First-principles data

We ran DFT (PBEsol) on the step edge parallel to [-12-10] (vicinal tilt toward (0001)) between (10-11) terraces of hexagonal Co (P6$_3$/mmc, No. 194) ((10-12) vicinal slab, no reconstruction, step height 1 layer, terrace width 5.5 Å, short first interlayer spacing on the terrace, lowest-energy step-edge termination (PBEsol), minimum coordination number 7 at Co) and found that its relaxation-induced lowering of the step energy E$_{step}$ per repeat unit along the edge is 43 meV, its number of extra broken bonds per step period relative to the terraces (2.92 Å cutoff) is 1.44, its period along the step edge is 2.45 Å and its step height is 1.87 Å.

When the loosely packed step along the [11-2] direction on the (111) facet of cubic Ni (Fm-3m, No. 225) (no reconstruction, monolayer-high, from the (243) vicinal surface with 7.3 Å wide terraces) is calculated with DFT (PBEsol), the relaxation-induced lowering of the step energy E$_{step}$ per repeat unit along the edge is 97 meV, the number of extra broken bonds per step period relative to the terraces (2.94 Å cutoff) is 4, the period along the step edge is 4.24 Å and the step height is 2.00 Å.

We ran DFT (PBEsol) on the A step, running along a close-packed direction and exposing a square microfacet, on Ti-terminated (111) terraces of cubic TiN (Fm-3m, No. 225) (single-layer unreconstructed step on the (223) vicinal, terrace width 12.0 Å, second most stable termination in PBEsol at mid-range chemical potentials, lowest-CN site Ti (CN = 3), ΔN_N = +0.33 per period relative to the stoichiometric crystal and terraces) and found that its relaxation-induced lowering of the step energy E$_{step}$ per repeat unit along the edge is 226 meV, its number of extra broken bonds per step period relative to the terraces (2.53 Å cutoff) is 0.00, its period along the step edge is 2.98 Å and its step height is 2.43 Å.